First-principles data

Sn2In3AgAu3 (space group C2221, no. 20) by r2SCAN+SOC -> electronic density of states near the Fermi level (within about 0.4 eV) 0.348 states/eV per atom
LuCrO4 (space group C2/c), on the lattice of LuMoO4 by DFT (PBEsol) -> electronic density of states near the Fermi level (within about 0.4 eV) 0.344 states/eV per atom, spin polarisation near the Fermi level 94.38 %, maximum atom-resolved spin moment 0.939 Bohr magnetons
CoK2Te2 (space group Ibam, no. 72), spin-polarized, FM by BLYP -> electronic density of states near the Fermi level (within about 0.4 eV) 0.788 states/eV per atom, spin polarisation near the Fermi level -61.10 %, maximum atom-resolved spin moment 2.072 Bohr magnetons
ReU3O12 (space group Im-3m, no. 229), +0.75% equibiaxial strain in (110) by DFT (PBEsol) (remark: doubtful) -> electronic density of states near the Fermi level (within about 0.4 eV) 0.917 states/eV per atom, spin polarisation near the Fermi level 13.96 %
Al5LiIr6 (space group Cmmm, no. 65) by DFT (PBEsol) -> electronic density of states near the Fermi level (within about 0.4 eV) 0.206 states/eV per atom
CuGe2Sb3 (space group Cc, no. 9), under 1 GPa by r2SCAN meta-GGA -> electronic density of states near the Fermi level (within about 0.4 eV) 0.124 states/eV per atom
Y2Cr3Al (space group R-3m) by r2SCAN meta-GGA (remark: doubtful: a missing or small moment may come from starting with too little spin, or none) -> electronic density of states near the Fermi level (within about 0.4 eV) 1.285 states/eV per atom
Mn2B (space group Fddd, no. 70), strained +3.6% in shear between [001] and [100] by r2SCAN meta-GGA -> electronic density of states near the Fermi level (within about 0.4 eV) 0.930 states/eV per atom, strain-induced change in total energy 6.206 meV atom⁻¹, shear stress 6.452 GPa